Computed values

With DFT-r2SCAN, we obtain for HfNbCr2Mo4 in P4/mmm (remark: doubtful: the average over energy may be far from the value at the Fermi level itself, and can even change the other way) a density of states within about 0.2 eV of the Fermi level of 0.683 states/eV per atom. With DFT-r2SCAN, we obtain for TiMo₃ in Pm3̄n a density of states within about 0.2 eV of the Fermi level of 0.868 states/eV per atom. With DFT (LDA), we obtain for Sr₂FeO₂Br₂ in I4/mmm a density of states within about 0.2 eV of the Fermi level of 0.363 states/eV per atom, a spin polarisation near the Fermi level of -79.56 % and a largest spin moment on one atom of 3.177 μB. With optB88-vdW, we obtain for NbWS₄ in Cm (+2.4% biaxial strain in the (100) plane) a density of states within about 0.2 eV of the Fermi level of 0.442 states/eV per atom. Calculations on Ru₂IrNiAl₄ in R3̄m with DFT-PBEsol yield a density of states within about 0.2 eV of the Fermi level of 0.181 states/eV per atom. With PBE+D3(BJ), we obtain for Li₂PbNAs in P4/mmm a density of states within about 0.2 eV of the Fermi level of 0.514 states/eV per atom. With DFT-r2SCAN, we obtain for BaFe2PAs in I4mm (+1.2% uniaxial strain along [110]) a density of states within about 0.2 eV of the Fermi level of 0.548 states/eV per atom, an energy relative to the unstrained cell of 1.265 meV/atom and a uniaxial stress, positive in tension of 1.925 GPa. Calculations on BaTaAsO₂ in P4/mmm with TPSS yield a density of states within about 0.2 eV of the Fermi level of 0.191 states/eV per atom. Calculations on simple cubic silicon with DFT (LDA) yield a density of states within about 0.2 eV of the Fermi level of 0.421 states/eV per atom and a mean Fermi velocity of 13.12 10⁵ m/s. Calculations on CdSn₃O₄ in Pmm2 with DFT (LDA) (remark: doubtful) yield a density of states within about 0.2 eV of the Fermi level of 0.113 states/eV per atom. With SCAN, we obtain for BaScGa₈ in C2/m (remark: doubtful) a density of states within about 0.2 eV of the Fermi level of 0.357 states/eV per atom. Calculations on Fe5CoPtNi in P4/mmm (-0.8% uniaxial strain along [010]) with DFT-PBE yield a density of states within about 0.2 eV of the Fermi level of 0.961 states/eV per atom, a spin polarisation near the Fermi level of -47.49 % and a largest spin moment on one atom of 2.627 μB. Calculations on Ti₂VCN₂ in Imm2 with DFT-PBEsol yield a density of states within about 0.2 eV of the Fermi level of 0.449 states/eV per atom. With DFT (LDA), we obtain for ordered Mg₀.₅Cd₀.₅CuO₂ in P4mm (at 7.5 GPa) a density of states within about 0.2 eV of the Fermi level of 0.281 states/eV per atom. With DFT-PBE, we obtain for Ag₂NiSn in Fm3̄m a density of states within about 0.2 eV of the Fermi level of 0.540 states/eV per atom and a mean Fermi velocity of 5.953 10⁵ m/s. Calculations on InAlPBi in R3m with DFT-PBE (remark: doubtful) yield a density of states within about 0.2 eV of the Fermi level of 0.028 states/eV per atom. With DFT-PBEsol, we obtain for ordered Ge₀.₅SiSn₀.₅C in P3m1 (+3.6% biaxial strain in the (0001) plane, other dimensions held) a density of states within about 0.2 eV of the Fermi level of 0.114 states/eV per atom, an energy relative to the unstrained cell of 31.41 meV/atom and a mean in-plane stress, positive in tension of 8.397 GPa. With DFT-PBEsol, we obtain for Ba₂TiWO₆ in P4/mmm a density of states within about 0.2 eV of the Fermi level of 0.278 states/eV per atom. With DFT-r2SCAN, we obtain for Cs₂AuInBr₆ in P4/mmm a density of states within about 0.2 eV of the Fermi level of 0.090 states/eV per atom. With DFT-PBE, we obtain for cobalt mononitride in F4̄3m (-2.4% uniaxial strain along [111]) a density of states within about 0.2 eV of the Fermi level of 0.737 states/eV per atom, a mean Fermi velocity of 4.868 10⁵ m/s, an energy relative to the unstrained cell of 2.929 meV/atom and a uniaxial stress, positive in tension of -4.263 GPa. With DFT (LDA), we obtain for ordered AgGaSe₁.₅Te₀.₅ in P3m1 (on the lattice of In2Ga2Se3Te) a density of states within about 0.2 eV of the Fermi level of 0.725 states/eV per atom. With DFT-PBEsol, we obtain for DyYN₂ in P4/mmm a density of states within about 0.2 eV of the Fermi level of 1.350 states/eV per atom, a mean Fermi velocity of 0.723 10⁵ m/s, a spin polarisation near the Fermi level of -96.53 % and a largest spin moment on one atom of 4.863 μB. Calculations on NbN in Fm-3m (on the lattice of HfN) with DFT (LDA) yield a density of states within about 0.2 eV of the Fermi level of 0.528 states/eV per atom. With DFT-r2SCAN, we obtain for InAuCuSn in P3m1 a density of states within about 0.2 eV of the Fermi level of 0.305 states/eV per atom and a mean Fermi velocity of 11.27 10⁵ m/s.